Compound	Symmetry	System	Functional	F LVM energy (lowest of 3 modes, fixed host) [meV]	F vibrational energy ħω (middle of three modes, frozen host lattice) [meV]	Energy of the highest of the three local vibrational modes of F in a frozen host lattice [meV]
Mo₂C	Pbcn, #60	V_C–F complex, F next to 4 Mo and 2 C	r²SCAN	49	56	70